Simulation summary

InP (F-43m), recoiling P atom, bonded to 4 In, 144-atom cell at 0 K, kicked about 3° off [100], 52° from pointing at a bonded neighbour, on a line that passes 1.9 Å from the In atom 4.5 Å ahead, one trajectory after a recoil of 10.9 eV; r²SCAN molecular dynamics; final number of indium vacancies (V_In) 0.00; final number of phosphorus vacancies (V_P) 1; residual misplaced atom count (interstitial, shifted or anti-site) 2; like-atom replacement count 0.00; final displacement of the primary knock-on atom 6.5 Å